Computed values

orthorhombic gadolinium chromium beryllium boride (GdCrBeB6) (space group Imm2); DFT (PBE); largest atom-resolved magnetic moment 6.87 μ_B; magnetic polarization J 0.95 T; magnitude of the spin polarization at the Fermi level 1 %; energy of the lowest non-ferromagnetic order relative to the ferromagnetic state 3 meV per magnetic atom
cubic rubidium ruthenium oxide (RbRuO3) (space group Pm-3m); r2SCAN+rVV10; enthalpy of formation -1.33 eV/atom
rhombohedral CrCl3 (space group R-3); DFT (r2SCAN); mass per unit volume 2.79 g/cc; energy above the convex hull of competing phases -282 meV atom⁻¹; atomisation energy per atom 3.37 eV/atom; vs observed: CrCl3 (hexagonal): density = 2.87 g/cm³ (298 K); CrCl3 (phase not stated): cohesive energy = 3.19 eV per atom (heats of formation)
NaLi2AuO2 (space group Ibam); HSE06+D3; enthalpy of formation -1.35 eV/atom
trigonal B1 H6 U1 (space group P-3m1); DFT (PBE); mass per unit volume 5.60 g/cc; energy above the convex hull of competing phases 55 meV atom⁻¹; atomisation energy per atom 3.40 eV/atom; density of states at the Fermi level 0.43 per eV per atom
trigonal calcium yttrium antimonide (Ca3Y2Sb4) (space group P-3m1); DFT (r2SCAN); enthalpy of formation -1.11 eV/atom
rhombohedral indium chromium oxide (In6CrO12) (space group R-3); DFT (r2SCAN); mass per unit volume 6.84 g/cc; energy above the convex hull of competing phases 92 meV atom⁻¹; atomisation energy per atom 4.45 eV/atom
hexagonal As2 Ga1 Ge1 Na1 (space group P6_3mc); DFT (r2SCAN); theoretical band gap 0.42 eV